Computed values

Fe1 H6 Sr2 (Fm3̄m, No. 225), (111)-oriented surface, thickness t = 4.3 Å by PBE (remark: doubtful) => geometric slab thickness excluding atomic radii 1.983 Å, shortest nearest-neighbor distance 1.632 Å
O4 V1 W1 (Cmmm, No. 65), (010)-oriented surface, thickness t = 3.4 Å by PBE => calculated VBM–CBM gap 0.00 eV
NaNbO3 (R3c) by PBEsol => low-frequency dielectric constant 52.2; vs measured: NaNbO3 (Pbcm): static permittivity 600 (single crystal)
Al1 As3 Ga5 Sb3 (R3, No. 146), Fe-on-Ga substitution (Fe_Ga) (site 3 of 3), 1/10 substitution by PBE => density of electronic states g(E) within roughly 0.4 eV on either side of the Fermi level 0.229 states/eV per atom, spin polarisation in the vicinity of the Fermi level -28.72 %, net spin magnetization integrated over the cell 3.656 Bohr magnetons, largest atomic spin magnetic moment 3.054 Bohr magnetons
B2 N1 P1 (R3m, No. 160), neutral P vacancy (V_P), supercell of 28 atoms by r2SCAN => calculated widest band gap in the vicinity of the Fermi level 1.005 eV, calculated HOMO-LUMO gap 1.005 eV
gamma-TaNO, (100)-oriented surface, thickness t = 6.2 Å by SevenNet-l3i5 (machine-learned potential) => specific surface energy 0.69 J/m²
In1 O4 Sc1 Zn1 (R3m, No. 160), neutral Zn vacancy (V_Zn), supercell of 49 atoms by HSE06+D3(BJ) => calculated widest band gap in the vicinity of the Fermi level 2.688 eV, calculated HOMO-LUMO gap 0.000 eV, net spin magnetization integrated over the cell 2 Bohr magnetons, largest atomic spin magnetic moment 0.386 Bohr magnetons
As1 In2 P1 (I4̄2d, No. 122), (110)-oriented surface, thickness t = 4.2 Å by HSE06@PBE => valence band maximum below the vacuum level 5.58 eV
Al3BP4, sheet by PBEsol => electron affinity χ 3.95 eV
L11 PtAg (R-3m), (11-20) surface, 8.3 Å film by PBE => calculated VBM–CBM gap 0.00 eV
B1 In2 (Pnnm, No. 58), (001)-oriented surface, thickness t = 5.7 Å by PBE => density of electronic states g(E) within roughly 0.2 eV on either side of the Fermi level 0.355 states/eV per atom
C1 Si7 (Cm, No. 8), (010)-oriented surface, thickness t = 9.1 Å by PW91 => density of electronic states g(E) within roughly 0.2 eV on either side of the Fermi level 0.278 states/eV per atom
Ag1 Pb1 (Pm3̄m, No. 221), (110)-oriented surface, thickness t = 15.5 Å by r2SCAN => electron work function 4.06 eV
chalcopyrite AgGaS2 (I-42d) by PBEsol (remark: doubtful) => calculated VBM–CBM gap 0.83 eV; vs measured: band gap 2.62 eV (298 K)
Hf1 Ti2 W8 Zr1 (P3m1, No. 156), neutral Ti vacancy (V_Ti) (next to 3 Ti, 12 W and 1 Zr), 36-atom cell, μ_i = μ_i(pure element) by PBE => E_f 5.54 eV
Al1 Ga5 P6 (P1, No. 1), neutral Cu in an interstitial position (Cuᵢ), supercell of 24 atoms by PBE => largest host-atom relaxation distance 0.072 Å
Pt1 Si2 Zr1 (Pmn2₁, No. 31), neutral Pt on the Zr site (Pt_Zr), supercell of 32 atoms by PBE => density of electronic states g(E) within roughly 0.4 eV on either side of the Fermi level 0.357 states/eV per atom
Co3 Ni1 Si8 (Pm3̄m, No. 221), neutral Co vacancy (V_Co), supercell of 24 atoms by r2SCAN => density of electronic states g(E) within roughly 0.4 eV on either side of the Fermi level 0.248 states/eV per atom
InGaNAs (R3m) by PBE => min. optical phonon freq. at Γ (imag. as negative) 52.83 1/cm
La4 Mg1 O1 S6 (P6₃mc, No. 186), neutral S vacancy (V_S) (5-fold site), supercell of 24 atoms by HSE06 => calculated widest band gap in the vicinity of the Fermi level 1.740 eV, calculated HOMO-LUMO gap 1.390 eV
In5 Ta6 (P6₃/mmc, No. 194) by SevenNet-0 (machine-learned potential) => V/N 20.5 A^3/atom
BeHg2Zn (P21) by PBEsol => shortest nearest-neighbor distance 2.357 Å
B2 NiAl, (110)-oriented surface, thickness t = 22.3 Å by LDA => specific surface energy 1.92 J/m²
SnSiC2 (P3m1), (11-20) surface, 6.7 Å film by PBE => electron affinity χ 4.28 eV
Al1 In1 N2 (Cm, No. 8), (010)-oriented surface, thickness t = 6.6 Å by PBEsol => valence band maximum below the vacuum level 5.47 eV
B1 Ga3 P4 (R3m, No. 160) by PET-OMAD-S (machine-learned potential) => K_0 94 GPa
Au3In (Pmmn), (100) surface, 7.1 Å film by PBE (remark: doubtful: it includes the strain energy of another functional's geometry) => specific surface energy 0.72 J/m²
HfTiSi2 (Pmc21), (010) surface, 5.1 Å film by r2SCAN+D3(BJ)-ATM+SOC => density of electronic states g(E) within roughly 0.2 eV on either side of the Fermi level 1.008 states/eV per atom
SnBi (Cmce), (001) surface, 13.0 Å film by PBE+D3 => electron work function 3.99 eV
YAlO3 (R-3c) by r2SCAN => formation enthalpy -3.62 eV per atom; vs measured: YAlO3 (perovskite, Pnma): formation enthalpy -1813.4 kJ/mol (298 K)
Mo1 Ni1 Si1 (F4̄3m, No. 216), (110)-oriented surface, thickness t = 9.9 Å by r2SCAN => magnetization M 0.38 μB/atom
rhombohedral BiI₃ by LDA => conduction-band effective mass 0.54 m0